β-silicon carbide, Ni_Si center, net spin 2 μB at charge 0 and 3 μB at charge -1
functional: hybrid DFT (HSE06)
mass-weighted displacement ΔQ between the charge states (0/-1): 0.65 amu^½ Å
largest displacement of an atom between the charge states (0/-1): 0.04 Å

gaseous Ga(OMe)2, name: dimethoxogallium
functional: binary-encounter-Bethe (BEB) theory on Hartree-Fock orbitals with an ωB97M-V threshold
remark: not checked against measurements
peak total electron-impact ionization cross section: 11.4 Å²
electron energy at the peak of the ionization cross section: 86 eV

bare TiN(100), reaction MoF6 → MoF5* + F* at a full inhibitor layer of acetylacetone (enol) (bound by Hacac → C5H7O2* + ½ H2; 3.4 per nm²), less one molecule per cell,, 1.78 nm² cell, gas at 10 Pa
functional: transition-state theory on rev-vdW-DF2//r²SCAN+rVV10
remark: not checked against measurements; its electronic state is in doubt; other bonds change too; the product can fall back, so it assumes a further step that takes 1 s; with estimated vibrations
log10 of the net rate per site in s⁻¹, ignoring competing reactions (250 °C): 2.8
log10 of the net rate per site in s⁻¹, ignoring competing reactions (400 °C): 2.4
log10 of the net rate per site in s⁻¹, ignoring competing reactions (550 °C): 2.2

hafnium nitride (HfN) [Fm-3m, no. 225], vacancy-mediated migration of Ru, on Hf's site, paired with a vacancy of Hf
functional: DFT (r2SCAN)
remark: not checked against measurements; a lower path may be missing; activation energies built on it missed their lab check
migration barrier (in all three dimensions): 2.71 eV
top of the highest hop in which the guest moves (above the lowest guest-vacancy pair): 2.71 eV

clean α-Al2O3(0001), Si atom (bonded to 4 F, and to O of the surface) of intact adsorbed SiF4, coverage 0.73 per nm²
functional: r²SCAN ΔSCF on r²SCAN+rVV10 geometries
remark: its lab check passed, but had no case like this; partly dissociated, with a bond stretched by over 18%; a bond of the surface opens
core-level Si 2p3/2 binding energy (from the vacuum level of the adsorbate-free surface, calibrated to one measured line): 109.96 eV

reaction AlH2(Cp)* → AlH2* + (Cp)* on Al/Co-terminated CoAl(110)
functional: r²SCAN+rVV10//rev-vdW-DF2
remark: the same calculation in rev-vdW-DF2 missed its lab check; the energy of spin polarization is rev-vdW-DF2's; the program warned about an electronic state; the slab's lower magnetic state isn't used
activation barrier from the adsorbed reactant: 0.74 eV
energy of the transition state relative to the gas-phase reactant: -3.80 eV

MoPt [Pmma]
functional: LAK
remark: not checked against measurements
Fermi surface area summed over both spins: 28.7 Å⁻²
mean Fermi velocity: 6.06 ×10⁵ m/s
density of states at the Fermi level: 0.524 states/(eV atom)

SiH adlayer on Si-terminated TiSi2 (C54) (111), 1.36 nm² cell
functional: RPBE//rev-vdW-DF2
remark: not checked against measurements; the surface itself rearranges; lies above a mixture of thinner and denser layers in rev-vdW-DF2
mean formation energy per adsorbate (2.2 per nm², against SiH4(g) and H2(g)): -0.02 eV

hexagonal boron nitride, (H_i–H_i) defect complex, at the measured lattice, charge +1, spin 1/2, about Cs symmetry, nucleus: N with 3 B at 1.46 Å, 1.86 Å from the atom with the most spin
functional: PBEsol on HSE06 geometries
remark: this charge is never the stable one
isotropic ¹⁴N hyperfine coupling a: 14.2 MHz
axial ¹⁴N hyperfine coupling b (A∥ = a + 2b): 7.21 MHz
quadrupole coupling eQVzz/h of ¹⁴N: 0.94 MHz
net spin on the atom (in its Voronoi cell): 0.133 electrons

hydroxylated (101) face of α-cristobalite SiO2 with 4.9 OH nm⁻² present as single silanols, band of the antisymmetric Hf-Cl stretch of Cl bonded to Hf (the higher in wavenumber of 2 such; one mode per cell) at the reacting site after the step Hf-O-H* + HfCl4 → Hf-O-HfCl3* + HCl (earlier: HfCl4 binds at O-H and loses Cl as HCl, then H2O replaces the grafted group's Cl with OH, releasing HCl (three times)), 1.6 nm² cell
functional: r²SCAN+rVV10
remark: not checked against measurements; the product may have lower forms; less sure, as it couples to atoms that were held
infrared intensity (per cell, field normal to the surface): 46 km/mol

In-Ga-Zn oxide (amorphous, 3:1:2 metal atomic ratio), 12 Ga atoms, defect-free, quenched sample 1
functional: DFT (r2SCAN)
remark: such values missed their lab check; a learned potential made the glass
mean size of the quadrupole coupling C_Q of ⁷¹Ga (over all): 15.3 MHz
mean size of the quadrupole coupling C_Q of ⁷¹Ga (over the 9 bonded to 4 O): 14.7 MHz
mean size of the quadrupole coupling C_Q of ⁷¹Ga (over the 3 bonded to 5 O): 17.0 MHz

Hf0.5Zr0.5O2 in the polar orthorhombic Pca2_1 structure with Y replacing 3.12% and Gd replacing 3.12% of the cations, charge-balanced by vacancies on 1.56% of the O sites, stress-free, one quasi-random Hf15Zr15YGdO63 cell
functional: DFT (r2SCAN)
remark: not checked against measurements
mean optical permittivity: 4.80

[Co(H2O)6]³⁺ + C6H5N3 ⇌ [Co(C6H5N3)(H2O)5]³⁺ + H2O in water, ligand, in any protonation state: benzotriazole
functional: LC-ωPBE-D3(BJ)/SMD//B3LYP-D4 with no outer waters
remark: the same calculation in ωB97M-V/SMD missed its lab check; the method's mean absolute error on like measurements is 8.8 log units
log10 of the binding constant at 25 °C: 7.5

amorphous InGaZnO4 of low density (4.75 g/cm³), O atom (bonded to 2 In and 1 Ga; 3.24 Å from the defect) at an O vacancy (charge 0; the missing O was bonded to 1 In, 1 Ga and 1 Zn; nearest metals In at 1.7 Å, Ga at 1.7 Å, Zn at 2.4 Å, Ga at 3.0 Å and Zn at 3.7 Å)
functional: DFT (r2SCAN)
remark: such values missed their lab check; a learned potential made the glass
quadrupole coupling C_Q of ¹⁷O: 5.23 MHz
field-gradient asymmetry η: 0.49

beta-silicon nitride, Ge_N center, on the N site with 3 Si neighbours at a mean 1.73 Å, net spin 0 μB at charge +3 and 1 μB at charge +2, in a metastable form at charge +3
functional: hybrid DFT (HSE06)
remark: a lower electronic state was found; one charge is never the lowest (negative U); such energies were too low in their lab check
vertical emission energy if radiative (electron capture at charge +3): 3.77 eV
vertical photoionization energy (hole release from charge +3): 2.00 eV

In-Ga-Zn oxide (amorphous, 5:1:6 metal atomic ratio), O atom (bonded to 1 In, 1 Ga and 2 Zn; 3.15 Å from the defect) at interstitial H (charge -1; as a hydroxyl; nearest metals Zn at 2.4 Å, Zn at 2.5 Å, In at 2.5 Å, Zn at 2.5 Å and In at 2.9 Å)
functional: HSE06 on r²SCAN geometries
remark: such values missed their lab check; a learned potential made the glass; metals trap two of the electrons, and in HSE06 such forms are almost never as stable as charge +1; includes a lasting rearrangement of the glass
quadrupole coupling C_Q of ¹⁷O: -2.39 MHz

Al at the Σ5 (210)[001] symmetric tilt grain boundary in fcc Ir, substituting for Ir, 3.03 solute atoms per nm²
functional: PBEsol with spin–orbit coupling + Landauer transport
remark: the same calculation in r2SCAN missed its lab check on pure metals' clean boundaries; may not be converged
specific resistance added to the clean boundary's: 0.292 fΩ m²
specific resistance: 0.788 fΩ m²
mean electron reflection probability: 60.7 %
Landauer conductance per area: 0.7698 ×10¹⁵ S/m²

crystalline Si2I6, molecular crystal, space group R-3, 1 formula unit per primitive cell
functional: r²SCAN-D4//rev-vdW-DF2
remark: the same calculation in rev-vdW-DF2 missed its lab check on differences between like compounds; melting and decomposition are ignored
log10 of the vapor pressure in Pa (25 °C): 0.5
log10 of the vapor pressure in Pa (125 °C): 4.1
log10 of the vapor pressure in Pa (175 °C): 5.3
log10 of the vapor pressure in Pa (225 °C): 6.3
sublimation temperature at a vapor pressure of 1 Torr: 336 K

gas-phase abstraction Ni(acac)2 + H → Ni(CH3C(O)CHC(CH2)O)(acac) + H2, acac: acetylacetonate
functional: transition-state theory with Eckart tunneling on ωB97M-V//ωB97X-D3(BJ)
remark: not checked against measurements; a ground state's spin is unsure
log10 of the rate constant in cm³ molecule⁻¹ s⁻¹ (100 °C, high-pressure limit): -14.9
log10 of the rate constant in cm³ molecule⁻¹ s⁻¹ (200 °C, high-pressure limit): -14.1
log10 of the rate constant in cm³ molecule⁻¹ s⁻¹ (300 °C, high-pressure limit): -13.6
log10 of the rate constant in cm³ molecule⁻¹ s⁻¹ (400 °C, high-pressure limit): -13.1

one added water molecule (whole or as two hydroxyls) in amorphous In-Zn oxide (In:Zn = 2:1), at a site beside a void where it rests at charge 0 as two hydroxyls, with O bonded to Zn at 1.94 Å, In at 2.18 Å, Zn at 2.23 Å, and O bonded to Zn at 2.20 Å, In at 2.20 Å, In at 2.21 Å
functional: DFT (r2SCAN)
remark: a learned potential made the glass; not checked against measurements, and a related check on crystals missed; one site in one model
energy as two hydroxyls less that as the whole molecule: -0.41 eV

clean Cu(111), acetic acid adsorbed, 0.88 nm² cell
functional: transition-state theory on optB88-vdW//r²SCAN+rVV10
remark: not checked against measurements
Arrhenius activation energy of molecular desorption (250 °C): 0.44 eV
log10 of the rate constant of molecular desorption in s⁻¹ (150 °C): 10.8
log10 of the rate constant of molecular desorption in s⁻¹ (250 °C): 11.8
log10 of the rate constant of molecular desorption in s⁻¹ (350 °C): 12.5
log10 of the rate constant of molecular desorption in s⁻¹ (450 °C): 12.9

the reaction AlI* → Al* + I* on Al-terminated Al3Ti(110)
functional: RPBE//rev-vdW-DF2
activation barrier from the adsorbed reactant: 0.57 eV
energy of the transition state relative to the gas-phase reactant: -1.28 eV

Ti3AuH3 [Pm-3n, no. 223], r2SCAN structure
functional: r²SCAN with spin–orbit coupling
product ρλ of resistivity and mean free path (constant mean free path): 17.5 ×10⁻¹⁶ Ω m²

the reaction CHNC(CH3)NC* → CNC(CH3)NC* + H* on Ru(0001)
functional: r²SCAN+rVV10//rev-vdW-DF2
remark: not checked against measurements
reaction energy (each species adsorbed separately): -0.33 eV